{"compound": "hexagonal moly disilicide", "method": "MS0", "calculated bandgap energy [eV]": 0.26}